Pb incorporated on the Cd sublattice in sphalerite-type CdTe (charge +2, atom: Cd with 4 Te at 2.81 to 2.93 Å, 4.7 Å from the defect) was studied in r2SCAN ΔSCF (remark: such values missed their lab check, which had only other elements), where its initial-state part of the Cd 3d shift (relative to the perfect crystal) equals 0.56 eV.